{"compound": "Zn5CdS6", "space_group": "P31m, #157", "method": "Stillinger-Weber (force field)", "energy of mixing from CdS and ZnS in the P63mc structure [meV/atom]": 7.179}